First-principles data

r2SCAN meta-GGA run on Cu2AmO2(PO4)2 (C2/m) finished: electron effective mass = 19.00 m_e
r2SCAN meta-GGA run on Cs2NaVO4 (P2_1/m) finished: distance to the next valence band = 0.00 eV
r2SCAN meta-GGA run on NaCuHfSe2S (Cmcm) finished: field gradient Vzz (Na) = 0.127 ×10²¹ V/m², field gradient's asymmetry (Na) = 0.47, quadrupole coupling size (Na) = 0.320 MHz, highest NQR line (Na) = 0.166 MHz, field gradient Vzz (Cu) = 1.67 ×10²¹ V/m², field gradient's asymmetry (Cu) = 0.31
r2SCAN meta-GGA run on Y6Al2CN (Fm-3m) finished: volume = 22.5 Å³/atom
r2SCAN shifted to the HSE06 gap run on LaOSe (Cmce) finished: refractive index at 589 nm (along a) = 2.32, refractive index at 589 nm (along b) = 2.98, refractive index at 589 nm (along c) = 2.98
r2SCAN meta-GGA run on NaCr2AmO8 (I-4m2) finished: electron mass (in the ab plane) = 38 m_e, electron mass (along c) = 9.3 m_e
r2SCAN+rVV10 run on CsAsS (C2/m) finished: electron density of states mass = 0.99 m_e, effective density of conduction states at 300 K = 2.5e+19 per cm³, distance to the next conduction band = 1.48 eV, hole mass = 0.82 m_e, hole density of states mass = 2.6 m_e, effective density of valence states at 300 K = 1e+20 per cm³
r2SCAN meta-GGA run on Tl3Sc2VS6 (C2/m) finished: electron mass (at 4° from [101]) = 0.73 m_e, electron mass (along b) = 2.2 m_e, electron mass (at 6° from [10−1]) = 6.5 m_e
r2SCAN meta-GGA run on Ca2Zn3Si (Fmmm) finished: permittivity at 633 nm (ε1) = -5.8, permittivity at 633 nm (ε2) = 18
r2SCAN meta-GGA run on Sr2ScAu4Ga3 (P-4m2) finished: elastic constant (C11) = 112 GPa, elastic constant (C12) = 42.6 GPa, elastic constant (C13) = 68.1 GPa, elastic constant (C33) = 109 GPa, elastic constant (C44) = 27.2 GPa, elastic constant (C66) = 24.4 GPa
HSE06 hybrid DFT run on CuPaS3 (Cmcm) finished: theoretical least direct gap = 1.09 eV, theoretical band gap with spin-orbit coupling = 0.78 eV, theoretical least direct gap with spin-orbit coupling = 0.97 eV
HSE06 hybrid DFT run on LaTiOSe2 (C2/m) finished: sizes of the largest moments within atomic spheres (Ti) = 0.80 μB
r2SCAN+U run on CoRhAsO6 (P-31c) finished: formation energy = -1.16 eV/atom
r2SCAN+rVV10 run on CsEr5S8 (C2/m) finished: electron mass (along b) = 0.27 m_e, electron mass (at 26° from the normal to the ab plane) = 1.3 m_e, electron mass (at 3° from [10−1]) = 2.0 m_e
r2SCAN meta-GGA run on Pu2Ir3Al (R-3m) finished: volume = 17.8 Å³/atom
r2SCAN meta-GGA run on Y2MgCu9 (R-3m) finished: reflectance (450 nm) = 55 %, reflectance (550 nm) = 62 %, reflectance (633 nm) = 66 %, reflectance (650 nm) = 66 %
r2SCAN+rVV10 run on BaSrAu2Bi2 (P-3m1) finished: interband ε2 (3 eV) = 10, interband ε2 (5 eV) = 6.4
r2SCAN+U run on AcNiPuO6 (P312) finished: electron mass (in the ab plane) = 28 m_e, electron mass (along c) = 42 m_e
r2SCAN meta-GGA run on Zr5Ga2Sb2 (Cmce) finished: colour CIELAB (L*) = 73, colour CIELAB (a*) = -1, colour CIELAB (b*) = 4, colour CIELAB (C*) = 4
r2SCAN meta-GGA run on TiPt5Ga (P4/mmm) (remark: metallic, and in good metals electrons carry most of the heat) finished: electronic thermal conductivity by Wiedemann Franz at 300 K = 56 W/(m K), bulk over shear modulus = 2.22, longitudinal sound speed = 4.58 km/s, transverse sound speed = 2.43 km/s, mean sound speed = 2.72 km/s, Debye temperature = 323 K, minimum lattice thermal conductivity = 0.84 W/(m K)
r2SCAN meta-GGA run on W2NiP3 (C2/m) finished: states at the Fermi level = 0.37 per eV per atom
r2SCAN+rVV10 run on Sn(OH)Br (C2/m) finished: electron mass within layers = 0.31 m_e, electron density of states mass = 0.64 m_e, effective density of conduction states at 300 K = 1.3e+19 per cm³, distance to the next conduction band = 0.24 eV, hole mass = 0.87 m_e, hole mass within layers = 0.67 m_e
r2SCAN+rVV10 run on SnTe2Se6 (C2/m) finished: shear modulus = 16.6 GPa, Young's modulus = 42.1 GPa, Poisson ratio = 0.27, density = 5.72 g/cm³, hydrostatic bulk modulus = 26.1 GPa, universal anisotropy index = 2.4
r2SCAN+rVV10 run on YGaTe2 (R-3m) finished: reflectance (450 nm) = 49 %, reflectance (550 nm) = 41 %, reflectance (633 nm) = 39 %, reflectance (650 nm) = 38 %